DFT results

AM05 predicts that Pb4CdTe5 in I4/mmm has a ΔHf of -0.34 eV atom⁻¹. DFT (LDA) predicts that PbO2 (lead(IV) oxide) in No. 62 (remark: doubtful: it includes the strain energy of another functional's geometry) has a ΔHf of -1.16 eV atom⁻¹. In the lab, PbO2 (β, tetragonal, P42/mnm) shows a formation enthalpy of -276.6 kJ/mol (298 K). r²SCAN+D3(BJ) predicts that TiS2O6 in No. 164 has a ΔHf of -1.92 eV atom⁻¹. DFT-PBEsol predicts that LiNbO3-type ZnGeO3 in R3c has a ΔHf of -1.60 eV atom⁻¹. DFT-PBEsol predicts that Rh2Mg3 in No. 164 has a ΔHf of -0.23 eV atom⁻¹. r²SCAN+SOC gives ordered Ba0.5Sr0.5In in No. 160 a ΔHf of -0.46 eV atom⁻¹. DFT-PBEsol predicts that Hg4PbSe4Te in Imm2 has a ΔHf of -0.17 eV atom⁻¹. SevenNet-l3i5 (machine-learned potential) predicts that Lu2Re2C3 in C2/m has a ΔHf of -0.39 eV atom⁻¹. RPA@r²SCAN predicts that MoRh in No. 65 has a ΔHf of -0.11 eV atom⁻¹. SevenNet-l3i5 (machine-learned potential) predicts that TiCo6Al5 in No. 65 has a ΔHf of -0.65 eV atom⁻¹. revTPSS gives La2Si2O7 (lanthanum pyrosilicate) in No. 227 (remark: doubtful: it includes the strain energy of another functional's geometry) a ΔHf of -2.92 eV atom⁻¹. DFT (r2SCAN) gives InGa6P3As4 in No. 160 a ΔHf of -0.45 eV atom⁻¹. PET-MAD-S 1.6 (machine-learned potential) gives Rb4BeAsP in No. 1 a ΔHf of -0.50 eV atom⁻¹. DFT (r2SCAN) predicts that La2CoIr3B4C2 in No. 132 has a ΔHf of -0.59 eV atom⁻¹. SCAN+rVV10 predicts that Nb4CrMoB4 in No. 83 (remark: doubtful: it includes the strain energy of another functional's geometry) has a ΔHf of -0.65 eV atom⁻¹. SevenNet-l3i5 (machine-learned potential) gives Rb4NaLiB2P4 in Cm a ΔHf of -0.43 eV atom⁻¹.